Calculated properties

When Li2BiSbS4 in Pmma (at 0.5 GPa) is calculated with DFT (LDA), the volume is 20 Å³/atom.

We ran DFT-PBE on W2MoSi4Ge2 in C2 (-2.4% biaxial strain in the (001) plane) and found that its cell length a is 4.571 Å, its lattice constant b is 7.956 Å, its c is 6.816 Å, its density ρ is 9.662 g/cc, its ⟨dNN⟩ is 2.602 Å and its minimum distance from W to its nearest neighbors is 2.612 Å.